Simulation summary

crystal, space group, system, method, remark, result, experiment
CeThO4, #166, -, DFT (PBEsol), -, V/N 13.7 Å3/atom, -
AgAuSc2O4, R-3m, (10-14) surface, r2SCAN+rVV10, -, VBM depth below vacuum 4.84 eV, -
La4Si2O7Se3, #141, -, HISS, -, computed HISS band gap 3.72 eV; computed E_g^dir − E_g (HISS) 0.03 eV, -
chalcopyrite BeSiSb2, -, (102) facet, r2SCAN+rVV10, -, specific surface energy 0.98 J/m2, -
Co8Au, #139, -, r2SCAN meta-GGA, -, ΔE_f 0.09 eV per atom, -
KAlSi3CS6, #160, (10-14) facet, r2SCAN+rVV10, may be polar, specific surface energy 0.72 J/m2, -
Co2GaN3, #44, -, r2SCAN meta-GGA, -, V/N 10.5 Å3/atom, -
AlTiGeO4(AsO4), P31, -, HSE06 hybrid DFT, -, V/N 15.1 Å3/atom, -
TmMg7B16, #191, -, r2SCAN meta-GGA, -, ΔE_f -0.25 eV per atom, -
KNbO2, P-6m2, -, HSE06 hybrid DFT, -, computed band-gap energy 1.81 eV, -
ordered Cd0.4Zn0.6Se0.6S0.4, #4, -, r2SCAN meta-GGA, -, V/N 23.7 Å3/atom, -
Sc3Sb2, #129, -, r2SCAN meta-GGA, -, V/N 24.2 Å3/atom, -
La2NiP, Cmcm, -, DFT-LDA, -, V/N 24.4 Å3/atom, -
Sr2Si5N8, Pnma, -, HSE06 hybrid DFT, -, computed band-gap energy 4.57 eV, "Sr2Si5N8 (Pmn21): optical gap = 4.4 eV (approximate, reflection spectrum)"
H2SiCO, #24, (013) facet, r2SCAN+rVV10, may be polar, specific surface energy 1.82 J/m2, -
Na7Be8MnSiO4(AsO4)7, #82, -, r2SCAN meta-GGA, -, density 3.39 g/cm3; decomposition energy (negative if stable) 20 meV/atom; atomization energy per atom 4.95 eV per atom, -